Calculated properties

LDA predicts that lithium hexafluoroarsenate (LiAsF6) (space group R-3) (uniaxial [11-20] strain of -3%, laterally clamped) has a calculated VBM–CBM gap of 4.8 eV. PBEsol predicts that BaSrHf2O6 (space group P4/mmm) has a calculated VBM–CBM gap of 3.7 eV.